formula; case; theory; remark; result
Mn at the Σ7 twist grain boundary on the (111) plane of fcc Cu; most stable site, one solute atom per 1.16 nm²; r²SCAN; -; "smallest Mn-Cu spacing around the Mn solute 2.39 Å; Bader partial charge of the Mn impurity atom 0.73 e; Hirshfeld magnetic moment of the manganese solute 3.96 μ_B; Voronoi polyhedral volume of the Mn solute atom 12.6 Å3"
a-InGaZnO₄ model prepared by cooling at 3 K/ps; "Zn atom (bonded to 4 O; 2.90 Å from the defect) at an O vacancy holding two H (charge +2; as one H on metal and a hydroxyl; the missing O was bonded to 1 In, 1 Ga and 1 Zn; nearest metals In at 2.0 Å, Ga at 2.0 Å, Zn at 2.5 Å, Zn at 2.9 Å and Ga at 2.9 Å)"; r²SCAN; "not checked against measurements; a learned potential made the glass; without the cell's charged background, about 0.2 eV higher per unit of positive charge; with the core hole its sign may differ"; "Zn 1s XPS binding energy shift (initial-state approximation) referenced to the mean of all Zn sites in the defect-free film 0.15 eV; defect-induced initial-state shift in the Zn 1s binding energy of the same atom 0.01 eV"
2,2,6,6-tetramethyl-3,5-heptanedione (enol) adsorbed on Mo(110), with half a layer of O in threefold hollows (2×1); coverage 0.55 per nm², intact; vdW-DF2; at best metastable, as a reacted form is lower in r2SCAN+rVV10; min. d(O–Mo), adsorbate O to surface Mo 2.39 Å
amorphous In-Ga-Zn oxide (In:Ga:Zn = 1:3:6); "O atom (bonded to 2 In and 2 Zn; to 2 In and 1 Zn without the defect; 3.67 Å from the defect) at an O vacancy holding one H (charge -1; as H on metal; the missing O was bonded to 1 In, 1 Ga and 1 Zn; nearest metals Ga at 2.1 Å, Zn at 2.3 Å, Zn at 3.1 Å, In at 3.4 Å and Zn at 3.5 Å)"; r²SCAN; "not checked against measurements; a learned potential made the glass; it may ionize in a larger cell; metals trap two of the electrons, and in HSE06 such forms are almost never as stable as charge +1; without the cell's charged background, about 0.2 eV higher per unit of positive charge; with the core hole its sign may differ"; "O 1s XPS binding energy shift (initial-state approximation) referenced to the mean of all O sites in the defect-free film -0.58 eV; defect-induced initial-state shift in the O 1s binding energy of the same atom -0.14 eV"